DFT results

[r2SCAN] cubic Al12IrSc4 (Im-3m): mean Bader charge (Sc) = 1.37 e, mean Bader charge (Ir) = -4.50 e, mean Bader charge (Al) = -0.08 e